## Pb3SnS3Se in R3m, (11-20) surface, 8.4 Å film
r²SCAN results
ionization potential: 4.54 eV

## double perovskite Sr₂InNbO₆ in P2₁/c, (010) slab, film 5.8 angstroms in thickness
GGA-PBEsol results
ionization potential: 4.96 eV

## ordered Ga₀.₂Al₀.₈N in I4/m, (110) slab, film 18.3 angstroms in thickness
HSE results
ionization potential: 5.76 eV

## SrCaSn in F-43m, (110) slab, film 10.9 angstroms in thickness
HSEsol results
ionization potential: 3.46 eV

## CsKPdH₄ in I-4m2, (100) slab, film 12.1 angstroms in thickness
GGA-PBEsol results
ionization potential: 4.46 eV

## Cu₂FeAlO₄ in P-3m1, (11-20) slab, film 5.6 angstroms in thickness
GGA-PBEsol results
remark: doubtful
ionization potential: 4.59 eV

## MoZnInF₆ in P312, (11-20) slab, film 5.5 angstroms in thickness
LDA results
ionization potential: 4.45 eV

## Ba2CdB2O6, (100) film, about 8 Å thick
LDA results
ionization potential: 4.42 eV

## Sr₂CdSb₂ in Cmc2₁, (100) slab, film 7.1 angstroms in thickness
r²SCAN results
ionization potential: 3.97 eV

## ScPb₂BiO₆ in P2₁/c, (010) slab, film 8.8 angstroms in thickness
N12 results
ionization potential: 5.73 eV

## Sr₂Zn₃O₅, film with its surfaces parallel to the (010) planes, approximately 8 Å thick, indexed in the unit cell of the ordered structure
LDA results
ionization potential: 4.76 eV

## BaTeO₄ in P2₁/c, (001) slab, film 6.8 angstroms in thickness
HSE results
ionization potential: 6.38 eV